DFT results

compound	space group	system	theory	remark	result
(110) α-strontium disilicide surface	-	terminated by 2 Si over SrSi₂	r2SCAN	-	surface energy 0.9 J/m²
Sc₂Rh₅ZnB₂	#127	dilute B-site O	r2SCAN	-	heat of solution at saturation 4.48 eV; change of volume 4.1 Å³ per solute atom
YAM (yttrium aluminum monoclinic)	-	Y-site Co, Wyckoff 4e, fractional coordinates (0.28, 0.09, 0.81), defect formation energy minimized over allowed chemical potentials	r2SCAN with HSE06 band edges	-	formation energy with Fermi level at valence band top (charge +3) 0.12 eV; formation energy with Fermi level at valence band top (charge +2) -0.35 eV; formation energy with Fermi level at valence band top (charge +1) 0.47 eV; formation energy with Fermi level at valence band top (charge 0) 1.86 eV; formation energy with Fermi level at valence band top (charge -1) 4.67 eV; formation energy with Fermi level at valence band top (charge -2) 10.00 eV
(110) DyCr₄Al₈ surface	#139	terminated by half a plane of Cr over 2 Al	r2SCAN	-	work function 4.3 eV
C₆H₈CdCl₂N₂	#11	neutral vacant N site, N-rich growth conditions	r2SCAN+rVV10	-	formation energy 2.0 eV
(102̄) RbBa₂(N₃)₅ surface	#13	terminated by N over N and Ba, from the bulk band edges	HSE06	-	ionization energy 6.3 eV
(111) NaCl-type cerium mononitride surface	-	terminated by half a plane of Ce over N	r2SCAN	-	outer atoms move out from slab middle (Ce) -0.21 Å
monoclinic gallium(III) oxide	-	Sn–Ti complex (Sn_Ga–Ti_Ga)	HSE06	shallow levels aren't counted	highest stable charge 2 e; lowest stable charge 1 e